{"compound": "monoclinic BiSn2Au", "space_group": "P2_1/m", "method": "DFT-r2SCAN", "remark": "doubtful: it relaxed to a cell whose proportions differ from the given one's by over 8%", "density of states within about 0.2 eV of the Fermi level [states/eV per atom]": 0.421}
{"compound": "tetragonal Co2BeSi", "space_group": "P4/mmm", "method": "r2SCAN+rVV10", "density of states within about 0.2 eV of the Fermi level [states/eV per atom]": 0.386, "mean Fermi velocity [10⁵ m/s]": 2.562}
{"compound": "monoclinic TaLi2Na2O4", "space_group": "C2/m", "method": "TASK", "density of states within about 0.2 eV of the Fermi level [states/eV per atom]": 0.200}
{"compound": "VPt", "space_group": "Pm-3m", "system": "on the lattice of TiPt", "method": "PBEsol+SOC", "density of states within about 0.2 eV of the Fermi level [states/eV per atom]": 1.723, "largest spin moment on one atom [μB]": 1.669, "largest orbital moment on one atom, in size [μB]": 0.083}
{"compound": "tetragonal PbGa2PtSr", "space_group": "I4mm", "system": "pressurized to 10 GPa", "method": "AM05", "density of states within about 0.2 eV of the Fermi level [states/eV per atom]": 0.354}
{"compound": "orthorhombic GaCu5", "space_group": "Cmmm", "method": "PBEsol+SOC", "density of states within about 0.2 eV of the Fermi level [states/eV per atom]": 0.319}
{"compound": "tetragonal In4IrZr5", "space_group": "P4/mmm", "method": "DFT-r2SCAN", "density of states within about 0.2 eV of the Fermi level [states/eV per atom]": 0.638}
{"compound": "Ga4BAs4Sb", "space_group": "R3m", "system": "on the lattice of Ga4BP4Sb", "method": "vdW-DF2", "density of states within about 0.2 eV of the Fermi level [states/eV per atom]": 0.063}
{"compound": "hexagonal niobium monosulfide (NbS)", "space_group": "P-6m2", "system": "+1.5% [1-100] uniaxial strain, lateral dimensions fixed", "method": "r2SCAN+D3(BJ)", "density of states within about 0.2 eV of the Fermi level [states/eV per atom]": 0.599, "mean Fermi velocity [10⁵ m/s]": 5.759, "energy relative to the unstrained cell [meV/atom]": 3.389, "uniaxial stress, positive in tension [GPa]": 4.479}
{"compound": "tetragonal SFMO (Sr2FeMoO6)", "space_group": "P4/mmm", "method": "TPSS", "remark": "doubtful", "density of states within about 0.2 eV of the Fermi level [states/eV per atom]": 0.251, "spin polarisation near the Fermi level [%]": -55.86, "largest spin moment on one atom [μB]": 3.516}
{"compound": "cubic NbSrF6", "space_group": "Fm-3m", "system": "ε_[110] = -2.4%, uniaxial", "method": "DFT-r2SCAN", "density of states within about 0.2 eV of the Fermi level [states/eV per atom]": 1.808, "energy relative to the unstrained cell [meV/atom]": 0.704, "uniaxial stress, positive in tension [GPa]": -0.383}
{"compound": "tetragonal LaSiBi2", "space_group": "P4/mmm", "system": "lattice fixed to that of LaGeBi2", "method": "LDA (VWN)", "remark": "doubtful", "density of states within about 0.2 eV of the Fermi level [states/eV per atom]": 0.702, "mean Fermi velocity [10⁵ m/s]": 6.182}
{"compound": "cubic AlCoIrTi", "space_group": "F-43m", "method": "DFT-r2SCAN", "density of states within about 0.2 eV of the Fermi level [states/eV per atom]": 0.269, "mean Fermi velocity [10⁵ m/s]": 4.665, "spin polarisation near the Fermi level [%]": 99.89, "shear modulus (Hill average) [GPa]": 107.3, "Young's modulus (Hill average) [GPa]": 274.9, "elastic constant C11 [GPa]": 308.0}
{"compound": "rhombohedral ordered Hf1.5Ti1.5Ir", "space_group": "R32", "method": "DFT (LDA)", "density of states within about 0.2 eV of the Fermi level [states/eV per atom]": 1.205}
{"compound": "L10 AuCu", "space_group": "P4/mmm", "system": "-4.5% biaxial strain in the (100) plane", "method": "HLE17", "density of states within about 0.2 eV of the Fermi level [states/eV per atom]": 0.239, "mean Fermi velocity [10⁵ m/s]": 13.23}
{"compound": "hcp Rh", "space_group": "P63/mmc", "method": "DFT-HSE06", "density of states within about 0.2 eV of the Fermi level [states/eV per atom]": 1.113}